Computed values

At the DFT-r2SCAN level, Au2GeSiS4 (Fmm2, no. 42) (same cell size and shape as Ag2GeSiS4) shows a mean nearest-neighbour (NN) spacing of 2.263 Å and a mean Au-site bond distance (CN = 4) of 2.578 Å.